Simulation summary

Crystal, Space group, Theory, Result, experimental value
Sc3GeS2, P6322, DFT-r2SCAN, density 3.93 g/cm³; cohesive energy 5.36 eV/atom; states at Fermi level 0.42 per eV per atom, -
Mg2GeO4, P4122, DFT-r2SCAN, density 4.27 g/cm³; cohesive energy 5.21 eV/atom, "Mg2GeO4 (olivine, Pnma): density = 4.029 g/cm³ (single crystal, 298 K)"
CdAs2O6, P-31m, r2SCAN+rVV10, density 6.03 g/cm³; energy above competing phases -80 meV/atom; cohesive energy 4.20 eV/atom, -
MgAl6SiP8, Pm, DFT-r2SCAN, density 2.32 g/cm³; energy above competing phases 18 meV/atom; cohesive energy 4.11 eV/atom, -
UV30C30H, R-3, DFT-r2SCAN, density 6.24 g/cm³; energy above competing phases 90 meV/atom; cohesive energy 6.59 eV/atom; states at Fermi level 0.58 per eV per atom, -
Th2NiSi4Te2, I4/mmm, DFT-r2SCAN, density 7.38 g/cm³; energy above competing phases 153 meV/atom; cohesive energy 5.12 eV/atom; states at Fermi level 0.25 per eV per atom, -
osarsite (OsAsS), P21/c, DFT-r2SCAN, density 10.03 g/cm³; energy above competing phases -50 meV/atom; cohesive energy 5.09 eV/atom, "density = 10.07 g/cm³ (arsenopyrite type, 298 K, X-ray density)"
Cu3Be8Al, R3m, DFT-r2SCAN, density 4.39 g/cm³; energy above competing phases -12 meV/atom; cohesive energy 3.94 eV/atom; states at Fermi level 0.14 per eV per atom, -
LuB3C3, P-62m, DFT-r2SCAN, density 5.27 g/cm³; energy above competing phases 48 meV/atom; cohesive energy 6.86 eV/atom, -
Zr2Bi, I4/mmm, r2SCAN+rVV10, density 9.19 g/cm³; energy above competing phases -19 meV/atom; cohesive energy 5.28 eV/atom; states at Fermi level 0.63 per eV per atom, -
NiIr3Zn4, Im-3m, DFT-r2SCAN, density 14.15 g/cm³; energy above competing phases 34 meV/atom; cohesive energy 4.20 eV/atom; states at Fermi level 0.47 per eV per atom, -
Cs6CaGe8, Pa-3, DFT-r2SCAN, density 3.52 g/cm³; energy above competing phases 26 meV/atom; cohesive energy 2.82 eV/atom, -